{"compound": "Sr4Ti3O10", "space_group": "I4/mmm", "system": "+0.5% biaxial strain in the (001) plane", "method": "r2SCAN", "remark": "without LO-TO splitting", "highest optical phonon frequency at Γ [cm-1]": 743}
{"compound": "ordered Mg₀.₅Cd₀.₅Te", "space_group": "No. 38", "method": "HSE06", "average volume per atom [Å3/atom]": 35.3}
{"compound": "ordered In₀.₅Al₀.₅Te", "space_group": "No. 140", "method": "SG4", "average volume per atom [Å3/atom]": 28.1}
{"compound": "Ru₇Al₂", "space_group": "No. 164", "method": "PET-OMat-S (machine-learned potential)", "Hill-averaged shear modulus GH [GPa]": 92.28, "polycrystalline Young's modulus (Hill) [GPa]": 244.9, "c11 [GPa]": 402.7, "c12 [GPa]": 189.0, "c13 [GPa]": 134.5, "c33 [GPa]": 406.9}
{"compound": "La₂LiCuSi₂", "space_group": "No. 187", "method": "PBEsol", "Poisson's ratio (Voigt–Reuss–Hill average)": 0.238, "longitudinal wave speed cL in a polycrystal [km/s]": 5.075, "polycrystalline transverse sound velocity [km/s]": 2.974, "ΘD (elastic) [K]": 353.6}
{"compound": "TaV₃Mo₄", "space_group": "No. 47", "method": "HISS", "computed electronic band gap [eV]": 0.00}
{"compound": "Ba₂Pb₂P₂O", "space_group": "No. 139", "method": "HSE06", "compression modulus [GPa]": 50}
{"compound": "Fe₅Al₃", "space_group": "No. 229", "method": "OFR2", "electronic DOS in a window of about ±0.2 eV centered on the Fermi energy [states/eV per atom]": 0.948, "near-EF spin polarization [%]": -49.08, "largest local spin magnetic moment μ_spin [μB]": 2.165}
{"compound": "ZrPtAl", "space_group": "P-62m", "method": "HSE12s", "average volume per atom [Å3/atom]": 17.6}
{"compound": "CaMnS₂O₈", "space_group": "No. 12", "system": "on the lattice of CaCoS2O8", "method": "B3LYP", "lowest zone-centre optic mode frequency (negative when imaginary) [cm-1]": 13.55}
{"compound": "ScRhZn₄", "space_group": "No. 216", "method": "r2SCAN", "formation energy per atom [eV/atom]": -0.54}
{"compound": "GaB₄As₅", "space_group": "No. 8", "method": "r2SCAN", "remark": "without LO-TO splitting", "highest optical phonon frequency at Γ [cm-1]": 666}
{"compound": "Cs₂AgTlCl₅F", "space_group": "No. 107", "method": "LDA", "remark": "doubtful: it includes the strain energy of another functional's geometry", "formation energy per atom [eV/atom]": -1.56}
{"compound": "3R-NbSe₂", "system": "-0.5% uniaxial strain along [11-20]", "method": "LDA", "electronic DOS in a window of about ±0.2 eV centered on the Fermi energy [states/eV per atom]": 0.868, "mean Fermi velocity ⟨vF⟩ [10⁵ m/s]": 2.681, "strain-induced change in total energy [meV/atom]": 0.277, "uniaxial stress (tension positive) [GPa]": -0.711}
{"compound": "In₃GaAlP₅", "space_group": "No. 8", "system": "at 4 GPa", "method": "PBEsol", "remark": "without LO-TO splitting", "highest optical phonon frequency at Γ [cm-1]": 449}
{"compound": "K₂Mg₃SiP₄", "space_group": "No. 21", "method": "PBEsol", "electron effective mass m* [mₑ]": 0.47}